Simulation summary

formula & symmetry & functional & IPA birefringence Δn(0) in the static limit & static refractive index in the independent-particle approximation & experimental value \\
\hline
ScSBr & No. 59 & r²SCAN with independent particles and HSE06's gap, at long wavelengths & 0.149 & 2.21 & - \\
alpha-tellurium dioxide & No. 92 & r²SCAN with independent particles and HSE06's gap, at long wavelengths & 0.116 & 2.21 & size of the birefringence = 0.16 (paratellurite, single crystal, at 589 nm), refractive index = 2.27 (at 633 nm) \\
MoSi$_{2}$P$_{4}$ & No. 194 & r²SCAN+rVV10 with independent particles and HSE06's gap, at long wavelengths & 0.423 & 3.58 & - \\
CsBrCl$_{4}$ & No. 12 & r²SCAN+rVV10 with independent particles and HSE06's gap, at long wavelengths & 0.643 & 1.94 & - \\
CaAs$_{2}$O$_{6}$ & No. 162 & r²SCAN with independent particles and G0W0's gap, at long wavelengths & 0.048 & 1.77 & refractive index = 1.635 (at 589 nm, greatest principal value) \\
yttrium fluoroselenide & No. 194 & r²SCAN with independent particles and HSE06's gap, at long wavelengths & 0.123 & 2.22 & - \\
TiAlLiO$_{4}$ & No. 91 & r²SCAN with independent particles and G0W0's gap, at long wavelengths & 0.003 & 1.90 & - \\
MoKAsO$_{6}$ & No. 149 & r²SCAN with independent particles and HSE06's gap, at long wavelengths & 0.203 & 2.02 & - \\
SnCdHg$_{2}$F$_{6}$ & No. 58 & r²SCAN with independent particles and HSE06's gap, at long wavelengths & 0.163 & 1.90 & - \\
Rb$_{2}$TeI$_{2}$Cl$_{4}$ & No. 139 & r²SCAN+rVV10 with independent particles and HSE06's gap, at long wavelengths & 0.409 & 2.19 & - \\
Nb$_{3}$Ga$_{3}$Si$_{2}$O$_{13}$ & No. 189 & r²SCAN with independent particles and HSE06's gap, at long wavelengths & 0.156 & 2.29 & - \\
Zn2NCl & Pna21 & r²SCAN+rVV10 with independent particles and HSE06's gap, at long wavelengths & 0.040 & 2.05 & - \\
PdCs$_{2}$S$_{2}$ & No. 71 & r²SCAN+rVV10 with independent particles and HSE06's gap, at long wavelengths & 0.543 & 2.31 & - \\
Ga4Si3O8 & P-1 & r²SCAN with independent particles and HSE06's gap, at long wavelengths & 0.189 & 2.05 & - \\
NbTaCl$_{8}$ & No. 5 & r²SCAN+rVV10 with independent particles and HSE06's gap, at long wavelengths & 0.343 & 2.19 & - \\
Hf$_{2}$Ba$_{3}$SbO$_{9}$ & No. 156 & r²SCAN with independent particles and HSE06's gap, at long wavelengths & 0.013 & 2.09 & - \\